DFT results

With rev-vdW-DF2, we obtain for TiCpCl3 adsorbed on Al-terminated γ-TiAl(110) precovered with 7.3 CH3 per nm² (1.37 nm² surface supercell) (remark: the surface itself rearranges; the layer rearranges into a lower form than its reference) a net Bader charge on the adsorbate of -0.72 e, a work function change on adsorption of -0.44 eV and a highest harmonic wavenumber of the adsorbate of 3162 cm-1.

Calculations on acetic acid adsorbed on α-cristobalite SiO2(101) with 4.9 NH2 per nm² (coverage 0.61 per nm², intact) with r2SCAN+rVV10 (remark: the surface is metastable, as it has a lower form) yield a net Bader charge on the adsorbate of -0.06 e and a vacuum level shift on adsorption of 0.26 eV.